formula; symmetry; theory; mean density of states in a window of roughly ±0.4 eV centred on EF [states/eV per atom]
SrAuSi; P-3m1; r²SCAN+SOC; 0.538